According to GGA-PBEsol, diffusion of the interstitial H along the (211) twin boundary in C11b WSi2 (remark: not checked against measurements) has a segregation energy from the same defect in bulk WSi2 (negative if bound) of -0.87 eV.